DFT results

Ag2CdSiTe4 (I-42m) was studied in DFT (r2SCAN), where its electronic contribution to the dielectric constant from r2SCAN equals 9.36.

Within DFT (r2SCAN), GaAl2P3 (Cc) is found to have an electronic contribution to the dielectric constant from r2SCAN of 8.05.

Within DFT (r2SCAN), AgCuHgSiS4 (I-4) is found to have an electronic contribution to the dielectric constant from r2SCAN of 8.02.

HgIn2Se3 (C2/m) was studied in DFT (r2SCAN), where its electronic contribution to the dielectric constant from r2SCAN equals 6.90.

Within DFT (r2SCAN), InGeTe3 (P-31m) is found to have an electronic contribution to the dielectric constant from r2SCAN of 12.97.

Within DFT (r2SCAN), CdGa2SiN4 (I-42m) is found to have an electronic contribution to the dielectric constant from r2SCAN of 5.46.

ordered Ba0.8Sr0.2SnO3 (P4/mmm) was studied in DFT (r2SCAN), where its electronic contribution to the dielectric constant from r2SCAN equals 4.25.

lead(II) tellurite (P2_1/m) was studied in DFT (r2SCAN), where its electronic contribution to the dielectric constant from r2SCAN equals 5.03.

Within DFT (r2SCAN), ordered Rb0.25Na0.75Li3SiO4 (I4/m) is found to have an electronic contribution to the dielectric constant from r2SCAN of 2.55.

Ag2SnSe2S (Cmc2_1) was studied in DFT (r2SCAN), where its electronic contribution to the dielectric constant from r2SCAN equals 9.41.

Within DFT (r2SCAN), LiBeP (P4/nmm) is found to have an electronic contribution to the dielectric constant from r2SCAN of 7.49.

Within DFT (r2SCAN), stannite Cu2ZnSiTe4 (I-42m) is found to have an electronic contribution to the dielectric constant from r2SCAN of 11.20.

Within DFT (r2SCAN), SbB15Se16 (Cm) is found to have an electronic contribution to the dielectric constant from r2SCAN of 7.93.

Within DFT (r2SCAN), K3ScV2O8 (P-3m1) is found to have an electronic contribution to the dielectric constant from r2SCAN of 3.41.